Calculated properties

short-circuited NiSi2(110)/HfO2(001)/NiSi2(110) capacitor with a ferroelectric Pca2_1 film, 8 cation planes thick, fluorite-type NiSi2 strained to fit the film, abrupt single-domain model, polarization counted from cubic fluorite, polarized from bottom to top, with one O moved from the film's outermost layer into the electrode at the top interface, one per 79 Å², neutral cell, planes counted from the interface that the polarization points away from by r2SCAN+rVV10 (remark: not checked against measurements) → average cation Bader charge in cation layer 7 2.65 e, average cation Bader charge in cation layer 8 2.39 e
a shorted capacitor of wurtzite Al0.67Sc0.33N (0001) between Al(111) electrodes, 8 cation planes thick, ordered alloy with zigzag chains of the rarer cation, fcc Al strained to fit the film, abrupt single-domain model, polarized from bottom to top, with one N vacancy in the layer of cation plane 4 from the bottom, one per 55 Å², neutral cell, planes counted from the interface that the polarization points away from by r2SCAN+rVV10 (remark: not checked against measurements; an electrode reconstructed) → average cation Bader charge in cation layer 7 2.22 e, average cation Bader charge in cation layer 8 2.03 e